Calculated properties

Task: estimate the r2SCAN+rVV10 result for Ca2RhSi (R3m, No. 160).
Answer: interband contribution to ε2 at 0.5 eV 62, interband contribution to ε2 at 0.75 eV 15, interband contribution to ε2 at 1 eV 7.2, interband contribution to ε2 at 1.25 eV 11, interband contribution to ε2 at 1.5 eV 11 and interband contribution to ε2 at 2 eV 4.9

Task: estimate the r²SCAN result for Ti6P2N (C2/m, No. 12).
Answer: interband contribution to ε2 at 3 eV 13 and interband contribution to ε2 at 5 eV 9.3

Task: estimate the r²SCAN result for Zr6CN2 (P-31m, No. 162).
Answer: interband contribution to ε2 at 3 eV 11 and interband contribution to ε2 at 5 eV 8.9

Q: What does r2SCAN+rVV10 give for Y4GeAsTe2 (P2/m)?
A: The interband contribution to ε2 at 0.5 eV is 1.5, the interband contribution to ε2 at 0.75 eV is 0.39, the interband contribution to ε2 at 1 eV is 0.46, the interband contribution to ε2 at 1.25 eV is 2.0, the interband contribution to ε2 at 1.5 eV is 6.0 and the interband contribution to ε2 at 2 eV is 8.8.